DFT results

Task: estimate the r2SCAN+D3(BJ) result for ordered ZrS₀.₅SeTe₀.₅ (No. 8) (-1% uniaxial strain along [010]).
Answer: maximum first-shell bond length around zirconium 2.900 angstrom and mean strain normal to the load axis 0.173 %

Task: estimate the r2SCAN+D3(BJ) result for ZrSn₂S₂Se₄ (No. 12) (at 1 GPa).
Answer: maximum first-shell bond length around zirconium 2.728 angstrom and volume change -3.299 %

Task: estimate the r²SCAN result for ZrO2 (Pca21).
Answer: maximum first-shell bond length around zirconium 2.268 angstrom

Q: What does r²SCAN give for ordered Hf₀.₂Zr₀.₈ (No. 71)?
A: The maximum first-shell bond length around zirconium is 3.314 angstrom.

Q: What does r²SCAN give for CuBiZrS₄ (No. 74)?
A: The maximum first-shell bond length around zirconium is 2.614 angstrom.

Task: estimate the r2SCAN+rVV10 result for ZrW2S5Se (Cm) (at 1.5 GPa).
Answer: maximum first-shell bond length around zirconium 2.657 angstrom and volume change -3.553 %

Task: estimate the rVV10 result for ZrTiTe4 (C2/m) (-1.2% uniaxial strain along [100]).
Answer: maximum first-shell bond length around zirconium 2.912 angstrom and mean strain normal to the load axis 0.247 %

Task: estimate the r2SCAN+D3(BJ) result for HfZrTiS₆ (No. 8) (+1.2% uniaxial strain along [010]).
Answer: maximum first-shell bond length around zirconium 2.580 angstrom and mean strain normal to the load axis -0.212 %

Task: estimate the r²SCAN result for ZrRhPdAu (No. 47) (+1.6% uniaxial strain along [010]).
Answer: maximum first-shell bond length around zirconium 2.934 angstrom and mean strain normal to the load axis -0.532 %